formula	system	method	remark	result
stack of two oppositely oriented HfS₂ monolayers halfway between the AbC AcB and AbC BaC arrangements	out-of-plane pressure of 1 GPa, stacking labeled bottom to top, anions in uppercase	DFT (LDA)	not checked against measurements	enthalpy difference ΔH with respect to the AbC AcB stacking order 15.88 meV per unit cell; interlayer separation measured between the facing planes of atoms 2.853 angstrom
antiparallel bilayer of PtSe2 with its upper layer shifted 1/6 of the cell's long diagonal from AbC CbA stacking	under a vertical pressure of 8 GPa, sites lettered from the bottom, anions in capitals, AbC AcB is at 1/3	r2SCAN+rVV10	not checked against measurements	enthalpy difference ΔH with respect to the AbC AcB stacking order 330.72 meV per unit cell; interlayer separation measured between the facing planes of atoms 2.777 angstrom; dipole potential step (upper vacuum relative to lower vacuum) 37.8 mV
stack of two oppositely oriented PtS₂ monolayers halfway between the AbC AcB and AbC BaC arrangements	out-of-plane pressure of 1 GPa, stacking labeled bottom to top, anions in uppercase	HSE06-D3(BJ) on r2SCAN+rVV10 geometries	not checked against measurements; sensitive to the layer spacing, which this method didn't relax	enthalpy difference ΔH with respect to the AbC AcB stacking order 44.45 meV per unit cell
2L SnS₂ (antiparallel, AbC CbA)	out-of-plane pressure of 8 GPa, stacking labeled bottom to top, anions in uppercase	r2SCAN+rVV10	not checked against measurements	enthalpy difference ΔH with respect to the AbC AcB stacking order 471.70 meV per unit cell; interlayer separation measured between the facing planes of atoms 3.124 angstrom
2L ZrSe₂ (antiparallel, AbC CbA)	out-of-plane pressure of 8 GPa, stacking labeled bottom to top, anions in uppercase	DFT (LDA)	not checked against measurements	enthalpy difference ΔH with respect to the AbC AcB stacking order 318.79 meV per unit cell; interlayer separation measured between the facing planes of atoms 2.911 angstrom
stack of two oppositely oriented HfSe₂ monolayers halfway between the AbC AcB and AbC BaC arrangements	out-of-plane pressure of 1 GPa, stacking labeled bottom to top, anions in uppercase	optB86b-vdW	not checked against measurements; sensitive to the choice of valence shells	enthalpy difference ΔH with respect to the AbC AcB stacking order 19.10 meV per unit cell; interlayer separation measured between the facing planes of atoms 3.065 angstrom
2L SnSe₂ (antiparallel, AbC CbA)	out-of-plane pressure of 4 GPa, stacking labeled bottom to top, anions in uppercase	rev-vdW-DF2	not checked against measurements; sensitive to the choice of valence shells	enthalpy difference ΔH with respect to the AbC AcB stacking order 387.65 meV per unit cell; interlayer separation measured between the facing planes of atoms 3.343 angstrom